With PET-OMat-S (machine-learned potential), we obtain for Pd3Ni5Si8 in Cm (+3% uniaxial strain along [001]) an atomic volume of 13.3 Å^3/atom.
Calculations on NiPtSi₂ in Pmn2₁, #31 with LAK yield a near-Fermi-level density of states (DOS, window half-width ≈ 0.2 eV) of 0.270 states/eV per atom.
Calculations on MoTaS₂Te₂ in P6̄m2, #187 with PBE+D3(BJ) yield an atomic volume of 21.1 Å^3/atom.
In the lab, ZnY (Pm-3m) shows a bulk modulus of 62 GPa. Calculations on B2 ZnY with DFT-PBEsol yield a compression modulus of 66 GPa.
Calculations on Sn₂CO₆ in C222, #21 with HSE06@PBE yield a calculated E_g^dir of 3.415 eV.
With DFT-PBE, we obtain for OsAl2 in I4/mmm (+1.6% biaxial strain in the (001) plane) a lowest zone-center optical phonon frequency (negative if imaginary) of 225.9 1/cm.
Calculations on ordered InAl₀.₅Ga₀.₅O₃ in Cm, #8 (-0.75% (001) biaxial strain) with DFT-PBEsol yield a calculated energy band gap of 2.09 eV.
With DFT-PBE, we obtain for Sr₂TeO₅ in C2/c, #15 a calculated E_g^dir of 2.564 eV.
With DFT-r2SCAN, we obtain for BaSrTi2O6 in P4/mmm (+1.2% uniaxial strain along [100]) (remark: doubtful) a hole effective mass (harmonic mean over directions) of 1.191 m0.
Calculations on D022 titanium trialuminide (under uniaxial strain of -0.8% in the [110] direction) with DFT-PBE yield a lowest zone-center optical phonon frequency (negative if imaginary) of 196.2 1/cm.
Calculations on Th2SbN2 in I4/mmm (-3% biaxial strain in the (001) plane) with DFT-r2SCAN (remark: without LO-TO splitting) yield a highest phonon wavenumber at q = 0 (without LO–TO splitting) of 598 1/cm.
Calculations on BiV₂O₆ in P4₂/mnm, #136 with DFT-r2SCAN yield a calculated band gap on the k-point mesh, which may exceed the true gap (0 if below 0.1 eV) of 0.00 eV.